Simulation summary

cubic Si₇C (P-43m) | DFT (PBEsol) | mass per unit volume: 2.519 g/cc | nearest-neighbor distance averaged over all atoms: 2.122 Å | lattice parameter a: 5.162 Å | mean C–neighbor distance (4 nearest neighbors): 2.001 Å | mean Si–neighbor distance (4 nearest neighbors): 2.278 Å
orthorhombic Ag₂GeS₃ (100) (Cmc2₁), d_slab = 17.5 Å | HSE06@PBE | ionization potential: 6.32 eV
tetragonal ThSb₂ (100) (P4/nmm), d_slab = 4.4 Å | r2SCAN meta-GGA | work function φ: 5.10 eV
tetragonal NbTiCa₂O₆ (P4/mmm) | DFT (PBE) | near-Fermi-level density of states (DOS, window half-width ≈ 0.4 eV): 0.203 states/eV per atom
GaAlInN3 (P3m1), (11-20) surface, 4.6 Å film | DFT (PBEsol) | γ_surf: 2.17 J m⁻²
monoclinic AlGaIn₂O₆ (Cm) | DFT (PBEsol) | cell volume per atom: 11.2 Å^3/atom
orthorhombic SnTi₂GeO₈ (010) (Immm), d_slab = 9.8 Å | DFT (PBEsol) | nearest-neighbor distance averaged over all atoms: 1.898 Å | geometric slab thickness excluding atomic radii: 9.078 Å | min. internuclear distance: 1.789 Å
Al₃Ag, slab model of the (100) surface, ~10 Å slab cut parallel to the {111} planes of the cubic parent structure | WC | near-Fermi-level density of states (DOS, window half-width ≈ 0.2 eV): 0.346 states/eV per atom
zinc-blende CdTe (F-43m), (110) surface, 4.6 Å film | DFT (PBEsol) | ionization potential: 5.37 eV; vs observed: ionisation energy 5.78 eV ((110) face, photothreshold)
rhombohedral Sn₂CuAuNi₄ (R-3m) | DFT (PBE) | near-Fermi-level density of states (DOS, window half-width ≈ 0.4 eV): 0.505 states/eV per atom
orthorhombic VTi₄N₅ (001) (Immm), d_slab = 22.2 Å | DFT (PBEsol) | work function φ: 3.26 eV
1T-TiSe₂ (P-3m1) | PET-OMAD-S (machine-learned potential) (remark: doubtful: it includes the strain energy of another functional's geometry) | E_form: -1.14 eV/atom
MnFeC2O6 (R-3) | DFT (PBEsol) (remark: not the ground state) | calculated largest spacing between adjacent energy levels near the Fermi level: 0.500 eV | calculated gap between the highest occupied and lowest unoccupied levels: 0.000 eV
monoclinic CuAg₂Co (010) (C2/m), d_slab = 6.7 Å | DFT (PBEsol) | nearest-neighbor distance averaged over all atoms: 2.489 Å | geometric slab thickness excluding atomic radii: 5.516 Å | min. internuclear distance: 2.228 Å
trigonal Ga₃PAs₂ (11-20) (P3m1), d_slab = 3.9 Å | PBE0@PBE | calculated band-gap energy: 3.05 eV
trigonal B₂S₂Te (P-3m1), two-dimensional crystal, layer count 3 | PBE+D3(BJ) (remark: doubtful: differences from other cells or methods may come from unequal k-meshes, smearings or other settings) | near-Fermi-level density of states (DOS, window half-width ≈ 0.2 eV): 0.291 states/eV per atom
trigonal Mo₂SSe₃ (P3m1), molybdenum-site scandium (next to 6 Se), sublattice concentration 1/8 | PBE+D3(BJ) | calculated largest spacing between adjacent energy levels near the Fermi level: 0.355 eV | calculated gap between the highest occupied and lowest unoccupied levels: 0.000 eV
trigonal HgCd₂SeTe₂ (P3m1) | r2SCAN meta-GGA | lattice parameter a: 4.564 Å | unit-cell parameter c: 11.10 Å
tetragonal PbAl₂Mn₂Ge (P4mm), manganese-site molybdenum, doped with 25% molybdenum | LAK | near-Fermi-level density of states (DOS, window half-width ≈ 0.4 eV): 0.316 states/eV per atom | degree of spin polarisation around EF: -5.37 % | total magnetic moment per cell: 8.887 μ_B | maximum spin magnetic moment on a single atom: 3.121 μ_B
tetragonal Cd₂HgMgTe₄ (I-4) | DFT (PBE) | calculated band-gap energy: 0.77 eV
rhombohedral Si₃C (11-20) (R3m), d_slab = 16.5 Å | DFT (PBEsol) | near-Fermi-level density of states (DOS, window half-width ≈ 0.2 eV): 0.225 states/eV per atom
trigonal ZnMgO₂ (P3m1), neutral magnesium on the zinc site, 36-atom cell, μi = μi(pure element) | revTPSS (remark: doubtful: it includes the strain energy of another functional's geometry) | formation enthalpy: -2.60 eV
MgPt2Al (P21) | rev-vdW-DF2 | near-Fermi-level density of states (DOS, window half-width ≈ 0.2 eV): 0.404 states/eV per atom
zinc-blende SiGe (110), slab thickness 9.9 Å, H-passivated | WC | CBM depth below vacuum: 3.49 eV
rock-salt TiN (Fm-3m), (001) surface, 6.3 Å film | BLYP | work function φ: 2.67 eV; vs observed: TiN (Fm-3m): work function 4.7 eV
rhombohedral SnSb₂Te₄ (R-3m), two-dimensional crystal, layer count 2 | r2SCAN+rVV10 | ionization potential: 4.73 eV
cubic SnGe (110) (F-43m), slab thickness 6.5 Å, H-passivated | DFT (PBEsol) | ionization potential: 4.59 eV
monoclinic MoVTiHfO₈ (P2) | DFT (PBEsol) (remark: doubtful: the cell and its end members may not have kept one structure) | mixing energy relative to HfTiV₂O₈ and HfTiMo₂O₈ in the P2 structure: -16.70 meV/atom
NiSi, (100) film, about 10 Å thick | DFT (PBEsol) | near-Fermi-level density of states (DOS, window half-width ≈ 0.2 eV): 0.427 states/eV per atom
β1-Ni₃Si | RPBE (remark: doubtful: it includes the strain energy of another functional's geometry) | E_form: -0.39 eV/atom; vs observed: formation enthalpy -149 kJ/mol (298 K)
delta-MoN (P6₃mc), molybdenum-site titanium (site 1 of 2), sublattice concentration 1/16 | r2SCAN meta-GGA (remark: doubtful: the cells may differ in a second way, such as a distortion that only some of them made, so their differences needn't come from the stated change) | substitution energy E_sub: -2.58 eV
MoCrAl (I4mm) | RPBE (remark: doubtful) | near-Fermi-level density of states (DOS, window half-width ≈ 0.4 eV): 0.778 states/eV per atom